pseudomorphic Zn on Al(110) | r2SCAN+rVV10 | biaxial misfit strain (positive if stretched) (against fcc (110) at the same volume per atom): 3.7 %
pseudomorphic Ni on Au(110) | r2SCAN+rVV10 | biaxial misfit strain (positive if stretched) (against its own fcc (110)): 18.3 %
pseudomorphic gold on a bare ZrN (100) surface | r2SCAN+rVV10 | biaxial misfit strain (positive if stretched) (against its own fcc (100)): 11.6 % | biaxial misfit strain (positive if stretched) (against bcc (100) at the same volume per atom): -0.6 %
pseudomorphic Au overlayer on W(100) | r2SCAN+rVV10 | biaxial misfit strain (positive if stretched) (against its own fcc (100)): 9.0 % | biaxial misfit strain (positive if stretched) (against bcc (100) at the same volume per atom): -2.9 %
pseudomorphic Ru on Au(111) | r2SCAN+rVV10 | biaxial misfit strain (positive if stretched) (against its own hcp (0001)): 7.5 %
pseudomorphic Ti on Ag(111) | r2SCAN+rVV10 | biaxial misfit strain (positive if stretched) (against its own hcp (0001)): -1.5 %
pseudomorphic Pd overlayer on Rh(100) | r2SCAN+rVV10 | biaxial misfit strain (positive if stretched) (against its own fcc (100)): -2.6 %
pseudomorphic Os overlayer on Rh(111) | r2SCAN+rVV10 | biaxial misfit strain (positive if stretched) (against its own hcp (0001)): -1.9 %
pseudomorphic Os overlayer on Pt(110) | r2SCAN+rVV10 | biaxial misfit strain (positive if stretched) (against fcc (110) at the same volume per atom): 2.8 %
pseudomorphic Ir overlayer on Ru(0001) | r2SCAN+rVV10 | biaxial misfit strain (positive if stretched) (against its own fcc (111)): -0.5 %
pseudomorphic Cu overlayer on fcc Co(100) | r2SCAN+rVV10 | biaxial misfit strain (positive if stretched) (against its own fcc (100)): -1.6 %
pseudomorphic Cu overlayer on Au(110) | r2SCAN+rVV10 | biaxial misfit strain (positive if stretched) (against its own fcc (110)): 15.2 %
pseudomorphic Hf overlayer on W(100) | r2SCAN+rVV10 | biaxial misfit strain (positive if stretched) (against fcc (100) at the same volume per atom): 0.4 %
pseudomorphic palladium on a bare TaC (100) surface | r2SCAN+rVV10 | biaxial misfit strain (positive if stretched) (against its own fcc (100)): 14.5 % | biaxial misfit strain (positive if stretched) (against bcc (100) at the same volume per atom): 2.0 %
pseudomorphic Ir on Re(0001) | r2SCAN+rVV10 | biaxial misfit strain (positive if stretched) (against its own fcc (111)): 1.5 %
pseudomorphic Ag overlayer on Nb(100) | r2SCAN+rVV10 | biaxial misfit strain (positive if stretched) (against its own fcc (100)): 14.3 % | biaxial misfit strain (positive if stretched) (against bcc (100) at the same volume per atom): 1.8 %